Simulation summary

1. Fe2SiN3 (Cmc21): r2SCAN meta-GGA volume 11 Å³/atom
2. trigonal Zr₇Ga₄C₅ (zirconium gallium carbide) (No. 164): r2SCAN meta-GGA bulk modulus B 144 GPa
3. orthorhombic calcium metastannate: G0W0 from r²SCAN, before the exciton calculated fundamental gap from G0W0 without electron–hole interaction 4.87 eV
4. tetragonal iron orthotantalate (No. 113), (001) surface, slab: large: the study of adsorption in HSE06 (starting from r²SCAN's structures) OH adsorption energy (HSE06) 1.40 eV
5. hexagonal La₃AgSnS₇ (lanthanum silver tin sulfide) (No. 173), hydrogen in an interstitial position (Hᵢ): the study of a defect in HSE06 (on r²SCAN's structures) defect acceptor charge transition level (CTL) relative to EV from the HSE06 hybrid functional 1.80 eV, HSE06 trap depth of the deepest defect level, relative to the nearest band edge 1.17 eV, HSE06 donor ionisation energy of interstitial hydrogen (level below EC) 1.17 eV
6. tetragonal Ca₄LaPd₃ intermetallic (No. 140): r2SCAN meta-GGA formation enthalpy -0.6 eV per atom
7. monoclinic Cu₁₅O₈ (copper oxide) (No. 12): r²SCAN+U+rVV10 formation enthalpy -0.5 eV per atom
8. monoclinic Si₆C₆H₇ (No. 8): HSE06 hybrid DFT calculated Eg (direct) 4.34 eV
9. orthorhombic CsZnScS₃ (cesium zinc scandium sulfide) (No. 63): r²SCAN+rVV10 magnetization M 0.0 Bohr magnetons per atom
10. monoclinic VNi₅ intermetallic (No. 10): r2SCAN meta-GGA shear elastic modulus 91 GPa, Young modulus 241 GPa
11. Ba7V4O17 (R-3m), (11-23) surface: r2SCAN meta-GGA (remark: perhaps lowered by a distortion) surface energy γ 0.6 J m⁻²
12. orthorhombic Tl₃TaO₄ (thallium tantalum oxide) (No. 44): the study of doping limits (r²SCAN, against HSE06's band edges) p-type doping limit relative to the valence band maximum 1.05 eV